Compound, System, Theory, Remark, Stable charge across the gap of Si [e]
O dangling bond (backed by one Si) with F in place of the O near the interface of SiO2 on Si(001) (model 3), 5.4 Å from interface 1 on the amorphous SiO2 side, HSE06 hybrid DFT, one site in one model; shallow levels aren't counted, 0.00
a Si dangling bond (backed by three Si) with added F near the interface of HfO2 on Si(001), "0.7 Å into the Si from interface 2, the lower (001) face of Si against HfO2", r2SCAN meta-GGA, one site in one model; shallow levels aren't counted; a lower structure may be missing; the passivant also bonds to other atoms, 0.00
twofold-coordinated N with a dangling bond (bonded to two Si) near the Si3N4/Si(001) interface, 3.4 Å from interface 1 on the amorphous Si3N4 side, r2SCAN meta-GGA, one site in one model; shallow levels aren't counted, -1
Si dangling bond (backed by two Si and one O) with added F near the interface of HfO2/nitrided SiO2 on Si(001), "0.4 Å deep in Si, interface 1, top SiO2/Si(001) interface", HSE06 hybrid DFT, one site in one model; shallow levels aren't counted; a lower structure may be missing, 0.00
twofold-coordinated N with a dangling bond (bonded to two Si) near the Si4O5N2/Si(001) interface, 3.7 Å from interface 2 on the amorphous Si4O5N2 side, HSE06 hybrid DFT, one site in one model; shallow levels aren't counted, -1